Calculated properties

Calculations on a surface Co atom (bonded to 9 Co, and to 2 C of the adsorbate; 0.2 Å above the adsorbate-free surface's top heavy atom; one of 2 alike) beside intact adsorbed RuCp2 on bare Co(0001) surface (adsorbed at an areal density of 1.19/nm²) with r²SCAN+rVV10 (remark: partly dissociated, with a bond stretched by over 18%; at best metastable, as a reacted form is lower) yield a shortest bond length Co-Co of 2.40 Å, a longest bond length Co-Co of 2.62 Å, a shortest bond length Co-C (to the adsorbate) of 2.09 Å and a longest bond length Co-C (to the adsorbate) of 2.25 Å.